Computed values

Task: estimate the PET-OMat-S (machine-learned potential) result for FeCoNi2 in I4/mmm.
Answer: energy of formation -0.1 eV per atom

Q: What does DFT (PBEsol) give for TeSe3O in #1?
A: The longest distance from O to its first shell of neighbours is 2.160 Å.

Task: estimate the DFT (r2SCAN) result for LiAlS2 in I-42d (remark: without LO-TO splitting).
Answer: top optical phonon 439 cm⁻¹

Task: estimate the DFT (PBEsol) result for CaPdPO6 in P312 (-3.6% biaxial strain in the (0001) plane).
Answer: volume 11 Å³ per atom

Task: estimate the evGW0@r²SCAN result for the cesium sodium lithium bromide Cs2NaLi2Br5 in #1 (uniaxial strain ∥ [100]: -1.5%).
Answer: computed band gap 7.1 eV

Task: estimate the DFT (PBEsol) result for the Co-Pt compound CoPt3 in #129 (with the lattice vectors of CoMn3).
Answer: computed band gap 0.0 eV

Task: estimate the DFT (r2SCAN) result for YGaN2 in P3m1.
Answer: computed band gap 1.7 eV

Task: estimate the optPBE-vdW result for BeMg2Zn2SeTe4 in #8 (remark: doubtful: it includes the strain energy of another functional's geometry).
Answer: energy of formation -0.7 eV per atom